r2SCAN+rVV10 run on amorphous InGaZnO4 slab bearing 6.9 OH per square nanometer of surface, band of the bend of CH bonded to two C and O (mixed with the umbrella of CH3 bonded to C; 2 modes per cell) at the reacting site after the step O-AlMe(OiPr)* + H2O → O-Al(OH)(OiPr)* + CH4 (earlier: AlMe2(OiPr) monomer binds at O-H and loses Me as CH4), 1.2 nm² per periodic cell (remark: such values missed their lab check in r2SCAN+rVV10; one small patch, and a learned potential made the glass; the product may have lower forms) finished: intensity-weighted average harmonic wavenumber = 1378 cm⁻¹, harmonic wavenumber with deuterium substituted for hydrogen = 1059 cm⁻¹
rev-vdW-DF2 run on β-Si3N4(0001) covered with NH2 (6.0 nm⁻²) and NH (6.0 nm⁻²), band of the C-H stretch of CH3 bonded to N (mixed with the symmetric C-H stretch of CH3 bonded to N; the lower in wavenumber of 2 such; one mode per cell) at the reacting site before the step N-Hf(NH2)(NMe2)2* + NH3 → N-Hf(NH2)2(NMe2)* + HNMe2 (earlier: Hf(NMe2)4 binds at N-H and loses NMe2 as HNMe2, then NH3 replaces the grafted group's NMe2 with NH2, releasing HNMe2), 1.5 nm² per periodic cell (remark: such values missed their lab check in r2SCAN+rVV10) finished: harm. freq. = 2813 cm⁻¹
HSE06 at r2SCAN's lattice run on fluorite CaF2, substitutional O on the F site neighboring substitutional O on the F site, charge +1, D2h symmetry, local vibrational mode: the highest of 2, mainly a stretch of O-O finished: harm. freq. = 1282 cm⁻¹
RPBE at r2SCAN's lattice run on 4H-SiC, substitutional S on the C site neighboring substitutional P on the Si site, 4H polytype, charge +1, Cs symmetry, local vibrational mode: the 2nd highest of 3, mostly of atoms other than the defect's P, in a phonon gap (remark: its lab check passed, but had no case like this) finished: harm. freq. = 682 cm⁻¹
RPBE at r2SCAN's lattice run on diamond (C), interstitial C neighboring a substitutional Ge impurity, charge -1, Cs symmetry, local vibrational mode: the highest of 5 found about its light atoms, mainly a stretch of C-C (remark: the defect has a further local mode, which wasn't calculated) finished: harm. freq. = 1828 cm⁻¹
rev-vdW-DF2 run on hydroxylated monoclinic HfO2(001), with 7.6 bridging OH per nm², band of the Mo-O stretch of O bonded to Hf and Mo (one mode per cell) at the reacting site after the step O-H* + MoO2Cl2 → O-MoO2Cl* + HCl, 1.1 nm² cell (remark: such values missed their lab check in r2SCAN+rVV10; the product may have lower forms) finished: harm. freq. = 847 cm⁻¹
r2SCAN+rVV10 run on Ru(0001), with a quarter layer of O in hcp hollows (2×2), band of the symmetric Ru-O stretch of O bonded to Al and three Ru (one mode per cell) at the reacting site after the step AlMe3 → AlMe2* + Me*, 1.0 nm² per periodic cell (remark: such values missed their lab check in r2SCAN+rVV10; the product may have lower forms) finished: harm. freq. = 436 cm⁻¹, harmonic wavenumber with deuterium substituted for hydrogen = 427 cm⁻¹
r2SCAN meta-GGA run on As1 Ga1, interstitial H atom neighboring an As vacancy defect, charge 0, Cs symmetry, local vibrational mode: the highest of 3, mainly a stretch of Ga-H (remark: the cell may be too small) finished: harm. freq. = 1798 cm⁻¹, ω_harm (64-site cell, 1 k-point) = 1870 cm⁻¹, harmonic vibrational frequency of the deuterated defect (H → D) = 1280 cm⁻¹
HSE06 at r2SCAN's lattice run on C-type Sc2O3, interstitial H atom neighboring substitutional F on the O site, charge -1, C1 symmetry, local vibrational mode: the highest of 3 finished: ω_harm (80-site cell, 1 k-point) = 1450 cm⁻¹
r2SCAN+rVV10 run on α-quartz SiO2(10-10) (7.6 vicinal silanols nm⁻²), band of the O-H stretch of hydrogen-bonded OH bonded to Hf and Si (the lower in wavenumber of 2 such; one mode per cell) at the reacting site after the step O-H* + HfCl4 → O-HfCl3* + HCl, 1.3 nm² per periodic cell (remark: such values missed their lab check in r2SCAN+rVV10; the product may have lower forms) finished: harm. freq. = 3365 cm⁻¹, harmonic wavenumber with deuterium substituted for hydrogen = 2453 cm⁻¹
rev-vdW-DF2 run on bare Rh(111) surface, band of the wag of NH2 bonded to two Rh (2 modes per cell) at the reacting site after the step N2H4 → NH2* + NH2* (N2H4 dissociates at its N-N bond), 1.0 nm² per periodic cell (remark: such values missed their lab check in r2SCAN+rVV10; the product may have lower forms) finished: intensity-weighted average harmonic wavenumber = 711 cm⁻¹
PBEsol at r2SCAN's lattice run on Ga1 N1, substitutional Si on the Ga site neighboring substitutional Mn on the Ga site, charge 0, Cs symmetry, local vibrational mode: the highest of 8, mainly a stretch of N-Si finished: harm. freq. = 803 cm⁻¹
DFT (PBEsol) run on Ge(100)-(2×1):H,SH (one of each per dimer, SH at the same end of every dimer in a row), band of the antisymmetric Hf-N stretch of N bonded to two C and Hf (mixed with the rock of CH3 bonded to N; symmetric N-C stretch of CH3 bonded to N; one mode per cell) at the reacting site after the step S-H* + Hf(NMe2)4 → S-Hf(NMe2)3* + HNMe2, 1.3 nm² per periodic cell (remark: the product may have lower forms) finished: harm. freq. = 531 cm⁻¹
r2SCAN meta-GGA run on c-In2O3, interstitial O, charge -2, C3 symmetry, local vibrational mode: the 2nd highest of 3, mostly of atoms other than the defect's O (remark: its lab check passed, but had no case like this) finished: harm. freq. = 674 cm⁻¹, ω_harm (80-site cell, 1 k-point) = 694 cm⁻¹, harmonic frequency ω with the defect oxygen atom labeled as ¹⁸O instead of ¹⁶O = 673 cm⁻¹
RPBE at r2SCAN's lattice run on α-Al2O3, substitutional C on the O site neighboring substitutional C on the Al site, charge 0, C1 symmetry, local vibrational mode: the highest of 3, shared by the defect's C and C (remark: its lab check passed, but had no case like this) finished: harm. freq. = 1506 cm⁻¹
r2SCAN+rVV10 run on bare Ir(111) surface, band of the wag of CH2 bonded to two Ir (one mode per cell) at the reacting site after the step Me* → CH2* + H* (earlier: Me is adsorbed alone), 1.0 nm² per periodic cell (remark: such values missed their lab check in r2SCAN+rVV10; other bonds also changed, which the equation doesn't show; the product may have lower forms) finished: harm. freq. = 879 cm⁻¹, harmonic wavenumber with deuterium substituted for hydrogen = 662 cm⁻¹
HSE06 at r2SCAN's lattice run on ordered Hf0.5Zr0.5O2 in Pc, #7, O vacancy defect neighboring substitutional C on the O site, polar orthorhombic phase, Hf and Zr in alternate (001) planes, charge +3, at a 3-fold site of O, C1 symmetry, local vibrational mode: the only one, mainly a stretch of O-C (remark: its lab check passed, but had no case like this) finished: harm. freq. = 1066 cm⁻¹
RPBE at r2SCAN's lattice run on cubic Y2O3, interstitial H atom neighboring substitutional Hf on the Y site, charge -1, C1 symmetry, local vibrational mode: the 3rd highest of 3 finished: harm. freq. = 932 cm⁻¹
RPBE at r2SCAN's lattice run on hexagonal La2O3, substitutional Zr on the La site neighboring substitutional Al on the La site, charge -1, C1 symmetry, local vibrational mode: the 2nd highest of 4 found about its light atoms (remark: its lab check passed, but had no case like this) finished: harm. freq. = 665 cm⁻¹
RPBE at r2SCAN's lattice run on monoclinic ZrO2, substitutional Si on the Zr site neighboring substitutional C on the O site, charge +3, at a 3-fold site of O, C1 symmetry, local vibrational mode: the highest of 3, mainly a stretch of O-C (remark: its lab check passed, but had no case like this) finished: harm. freq. = 1241 cm⁻¹
DFT (PBEsol) run on bare Mo(110) surface, band of the skeletal bend at C bonded to three C and Ru (mixed with the rock of CH3 bonded to C; the highest in wavenumber of 3 such; one mode per cell) at the reacting site after the step Ru(dmbd)(CO)3 → Ru(dmbd)(CO)2* + CO* (dmbd = 2,3-dimethylbutadiene), 1.1 nm² per periodic cell (remark: such values missed their lab check in r2SCAN+rVV10; the product may have lower forms) finished: harm. freq. = 589 cm⁻¹
r2SCAN+rVV10 run on pristine Si(001)(2×1), band of the antisymmetric B-H stretch of BH2 bonded to C and Si (one mode per cell) at the reacting site after the step BH3(g) → BH2* + H* (at the two atoms of one dimer (bare Si and bare C)), 2.4 nm² per periodic cell (remark: the product may have lower forms) finished: harm. freq. = 2605 cm⁻¹, anharmonic vibrational frequency in the Morse approximation = 2504 cm⁻¹, harmonic wavenumber with deuterium substituted for hydrogen = 1950 cm⁻¹
HSE06 at r2SCAN's lattice run on O1 Zn1, substitutional N on the O site neighboring substitutional F on the O site, charge +1, Cs symmetry, local vibrational mode: the only one (remark: its lab check passed, but had no case like this) finished: harm. freq. = 631 cm⁻¹
rev-vdW-DF2 run on bare W(110) surface, band of the C-O stretch of O bonded to C and two W (the higher in wavenumber of 2 such; one mode per cell) at the reacting site after the step Mo(CO)6 → Mo(CO)5* + CO*, 1.1 nm² per periodic cell (remark: such values missed their lab check in r2SCAN+rVV10; the product may have lower forms) finished: harm. freq. = 1355 cm⁻¹